DFT results

## adsorbed C2H4 on the Mo–Si-terminated t-MoSi2(110) surface (t = tetragonal)
detailed balance with unit sticking on optB88-vdW//rev-vdW-DF2 results
remark: the same calculation in rev-vdW-DF2 missed its lab check on binding energies
log10 of the rate constant for desorption in s⁻¹ at 200 °C: 5.4
log10 of the rate constant for desorption in s⁻¹ at 300 °C: 7.5
log10 of the rate constant for desorption in s⁻¹ at 400 °C: 9.0

## adsorbed Al(CH3)Br2 on Al-terminated Al3Ta(110)
detailed balance with unit sticking on r²SCAN+rVV10//rev-vdW-DF2 results
remark: the same calculation in rev-vdW-DF2 missed its lab check on binding energies
log10 of the rate constant for desorption in s⁻¹ at 200 °C: -5.6
log10 of the rate constant for desorption in s⁻¹ at 300 °C: -1.7
log10 of the rate constant for desorption in s⁻¹ at 400 °C: 1.1

## CH2CHCHCH2 adsorbed on the Mo(110) surface
detailed balance with unit sticking on r²SCAN+rVV10//rev-vdW-DF2 results
remark: the same calculation in rev-vdW-DF2 missed its lab check on binding energies
log10 of the rate constant for desorption in s⁻¹ at 200 °C: -17.0
log10 of the rate constant for desorption in s⁻¹ at 300 °C: -10.8
log10 of the rate constant for desorption in s⁻¹ at 400 °C: -6.5

## CH3CCH adsorbed on Al-terminated γ-TiAl(110)
detailed balance with unit sticking on optB88-vdW//rev-vdW-DF2 results
remark: the same calculation in rev-vdW-DF2 missed its lab check on binding energies
log10 of the rate constant for desorption in s⁻¹ at 200 °C: -7.9
log10 of the rate constant for desorption in s⁻¹ at 300 °C: -3.5
log10 of the rate constant for desorption in s⁻¹ at 400 °C: -0.4